r2SCAN with spin-orbit coupling run on rhombohedral Bi2GeTe4 [R-3m, no. 166] finished: band gap calculated with r2SCAN including spin-orbit coupling = 0.00 eV
r2SCAN+rVV10 run on rhombohedral ScInTe3(11-23) surface [R3c, no. 161] finished: γ_surf = 0.45 J m-2
r2SCAN+rVV10 run on Ta5S2 [I4/mmm], (001) surface finished: workfunction = 3.97 eV
r2SCAN run on triclinic BiMoO4 [P-1, no. 2] finished: formation energy per atom = -1.76 eV/atom
r2SCAN+rVV10 run on rhombohedral ScSbSe2 [R-3m, no. 166] finished: bulk modulus B = 57 GPa
r2SCAN+rVV10 run on rhombohedral BiSb [R3m, no. 160] finished: calculated Eg = 0.00 eV
r2SCAN+rVV10 run on KAg2TaSe4 [Ama2] finished: density ρ = 5.35 g/cm^3, ΔE vs. competing phases = 18 meV atom⁻¹, cohesive energy = 4.03 eV/atom
r2SCAN run on tetragonal Ti2Ga3 [P4/m, no. 83] finished: bulk modulus B = 119 GPa
isotropic Eliashberg theory in r2SCAN run on orthorhombic Y4ZnS2 [Cmcm, no. 63] finished: r2SCAN superconducting transition temperature from isotropic Eliashberg theory including any spin-orbit correction = 1.3 K
r2SCAN+rVV10 run on orthorhombic Hf2Sb3Te(310) surface [Pnnm, no. 58] finished: workfunction = 4.58 eV
PBEsol-1/2 run on chalcopyrite AgInS2 finished: PBEsol-1/2 band gap indirectness (E_dir − Eg) = 0.00 eV
G0W0@r2SCAN run on B1 ScAs finished: inelastic lifetime τ of 2 eV electrons in the G0W0 approximation = 16.0 fs, mean free path for inelastic scattering of 2 eV electrons at the G0W0 level = 7.8 nm, mean free path for inelastic scattering of 5 eV electrons at the G0W0 level = 2.0 nm, hot-hole lifetime at 2 eV (G0W0) = 14.3 fs, G0W0 hole inelastic mean free path at 2 eV = 5.4 nm
r2SCAN run on orthorhombic SrCd3O4 [Cmmm, no. 65] finished: shear modulus G = 53 GPa, Young's modulus of elasticity = 139 GPa
Boltzmann equation in r2SCAN+rVV10 run on tetragonal La4Te7 [P-4b2, no. 117], temperature: 300 (remark: without scattering by electrons; metallic, and in good metals electrons carry most of the heat; the lattice part leaves out scattering by electrons, so may be too high) finished: average lattice thermal conductivity at 300 K (r2SCAN+rVV10) = 2.11 W/mK, minimum over directions of the lattice thermal conductivity κl at 300 K from r2SCAN Boltzmann transport = 2.03 W/mK, r2SCAN Boltzmann-transport lattice thermal conductivity anisotropy (highest/lowest direction) at 300 K = 1.06
r2SCAN+rVV10 run on triclinic Ga2Ge4O11 [P-1, no. 2] finished: formation energy per atom = -1.84 eV/atom
r2SCAN run on tetragonal Ta8Mo(100) surface [I4/mmm, no. 139] finished: γ_surf = 2.70 J m-2